First-principles data

When neutral antisite Co on the Sb sublattice in CoInNiSb in Pmma, no. 51 (32-atom simulation cell) is calculated with HSE06, the density of states within about 0.4 eV of the Fermi energy is 0.362 states/eV per atom, the spin polarisation near the Fermi level is 1.32 %, the net spin magnetic moment per cell is 14.84 μB and the largest local magnetic moment (spin contribution) is 2.329 μB.
We ran r²SCAN on a neutral Ta vacancy in Zr2Ta3Ir in P63/mmc (36-atom cell) and found that its density of states within about 0.4 eV of the Fermi energy is 0.747 states/eV per atom.
When ScHf3Te8 in C2/m is calculated with r²SCAN+D3(BJ), the density of states within about 0.4 eV of the Fermi energy is 0.254 states/eV per atom.
We ran LDA on TiCu3Te3Se in R3m and found that its density of states within about 0.4 eV of the Fermi energy is 0.639 states/eV per atom.
We ran r²SCAN+D3(BJ)-ATM on Mo₁₃NbTa₂ in P4/mmm, no. 123 (remark: doubtful) and found that its density of states within about 0.4 eV of the Fermi energy is 0.441 states/eV per atom.
When Sc₅Si₂Te in Fmmm, no. 69 is calculated with r²SCAN, the density of states within about 0.4 eV of the Fermi energy is 1.133 states/eV per atom.
We ran PBEsol on Rh substituting for Ti (3-fold site) in TiO in P-62m (1 in 18) and found that its density of states within about 0.4 eV of the Fermi energy is 0.267 states/eV per atom.
We ran r²SCAN on neutral interstitial Ru in Ca₂Ir₃RuSi₄ in P4̄m2, no. 115 (40-atom simulation cell) and found that its density of states within about 0.4 eV of the Fermi energy is 0.385 states/eV per atom.
We ran HSEsol on neutral antisite Ti on the Co sublattice in Al₃Co₂Ti in P4/mmm, no. 123 (24-atom simulation cell) and found that its density of states within about 0.4 eV of the Fermi energy is 0.397 states/eV per atom.
When a neutral Zr vacancy in ZrTi3Ge2 in I4mm (30-atom cell) is calculated with HSE06, the density of states within about 0.4 eV of the Fermi energy is 0.814 states/eV per atom.
We ran MN12-L on Co substituting for W in WAl5 in P6322 (12.5% Co) and found that its density of states within about 0.4 eV of the Fermi energy is 0.209 states/eV per atom.
We ran rev-vdW-DF2 on Nb2WSi2 in P4/mbm and found that its density of states within about 0.4 eV of the Fermi energy is 0.581 states/eV per atom.
We ran HSE06 on Ba₂Ge₆Sr in Immm, no. 71 and found that its density of states within about 0.4 eV of the Fermi energy is 0.257 states/eV per atom.
We ran rMS-RPBEl on Cu₄Pd in I4/m, no. 87 and found that its density of states within about 0.4 eV of the Fermi energy is 0.335 states/eV per atom.
We ran PBEsol on Fe5Co3B4 in Amm2 and found that its density of states within about 0.4 eV of the Fermi energy is 0.850 states/eV per atom, its spin polarisation near the Fermi level is -20.65 % and its largest local magnetic moment (spin contribution) is 1.844 μB.
When Al substituting for In in PdNi4In in F-43m (1 in 4) is calculated with r²SCAN+SOC, the density of states within about 0.4 eV of the Fermi energy is 1.047 states/eV per atom.
We ran MS-B86bl on Al₃Ir₂Mn in P4/mmm, no. 123 and found that its density of states within about 0.4 eV of the Fermi energy is 0.309 states/eV per atom, its spin polarisation near the Fermi level is -8.68 % and its largest local magnetic moment (spin contribution) is 2.576 μB.
We ran WC on a Ni-for-vanadium substitution in GaMgO₄V in Imma, no. 74 (1 out of 4) and found that its density of states within about 0.4 eV of the Fermi energy is 0.320 states/eV per atom, its spin polarisation near the Fermi level is 93.74 %, its net spin magnetic moment per cell is 6.986 μB and its largest local magnetic moment (spin contribution) is 1.600 μB.
We ran r²SCAN+SOC on a W-for-Mo substitution in CuMoPt₂ in P4/mmm, no. 123 (1 out of 8) and found that its density of states within about 0.4 eV of the Fermi energy is 0.548 states/eV per atom.
When Hf3Ge2 in P4/mbm is calculated with SCAN, the density of states within about 0.4 eV of the Fermi energy is 0.628 states/eV per atom.
We ran r²SCAN on a Cd-for-Zr substitution in Co₂Si₂Zr in I4/mmm, no. 139 (1 out of 5) and found that its density of states within about 0.4 eV of the Fermi energy is 0.479 states/eV per atom.
We ran HSEsol on a neutral Sn vacancy in ScSnZn in Pnma, no. 62 (24-atom simulation cell) and found that its density of states within about 0.4 eV of the Fermi energy is 0.414 states/eV per atom.
When an O-for-N substitution (next to 3 Mo and 3 Ru) in CrMo₂N₄Ru in P3̄m1, no. 164 (1 out of 16) is calculated with HISS, the density of states within about 0.4 eV of the Fermi energy is 0.181 states/eV per atom, the spin polarisation near the Fermi level is -15.38 %, the net spin magnetic moment per cell is 10.42 μB and the largest local magnetic moment (spin contribution) is 2.634 μB.
When a Ni-for-Co substitution in CoGa₂Mn in P4/mmm, no. 123 (1 out of 8) is calculated with r²SCAN (remark: doubtful), the density of states within about 0.4 eV of the Fermi energy is 0.451 states/eV per atom, the spin polarisation near the Fermi level is -12.96 %, the net spin magnetic moment per cell is 20.44 μB and the largest local magnetic moment (spin contribution) is 3.378 μB.